monoclinic zirconium oxide (space group #14), substitutional beryllium on the zirconium site, charge -1, spin 1/2, about C1 symmetry, nucleus: Zr with 7 O at 2.03 to 2.38 Å, 2.12 Å from the atom with the most spin | r2SCAN on HSE06 geometries (remark: this charge is never the stable one; the isotropic part lacks core polarization; in a test radical the isotropic part was over 25% off the all-electron value) | ⁹¹Zr anisotropic hyperfine coupling constant b (A∥ = a + 2b) -1.32 MHz
ordered Hf₀.₅Zr₀.₅O₂ (space group #7), substitutional tungsten on the hafnium site neighboring hydrogen at an interstitial site, polar orthorhombic phase, Hf and Zr in alternate (001) planes, charge -1, spin 1, about C1 symmetry, nucleus: Zr with 7 O at 2.04 to 2.26 Å, 3.41 Å from the atom with the most spin | DD-PBE0 on HSE06 geometries (remark: hardly checked against measurements for such a metal; the isotropic part lacks core polarization) | ⁹¹Zr anisotropic hyperfine coupling constant b (A∥ = a + 2b) -0.44 MHz